DFT results

BEEF-vdW run on Co8PdS8 (space group I4/mmm), Ni substituting for Co, 1 in 16 (remark: doubtful: it includes the strain energy of another functional's geometry) finished: substitution energy = 0.08 eV
MACE-MPA-0 (machine-learned potential) run on ZrNbSe₂Te₂ (space group P2/m), Sb-for-Te substitution, site fraction 1/8 (remark: doubtful: it includes the strain energy of another functional's geometry) finished: substitution energy = 1.08 eV
r²SCAN+rVV10 run on francium cadmium chloride FrCdCl₃ (space group Pm3̄m), Zn-for-Cd substitution, site fraction 1/8 finished: substitution energy = 0.33 eV
BEEF-vdW run on Ir-In compound IrIn₃ (space group P4₂/mnm), Al-for-In substitution (8-fold site), site fraction 1/24 (remark: doubtful: it includes the strain energy of another functional's geometry) finished: substitution energy = -0.36 eV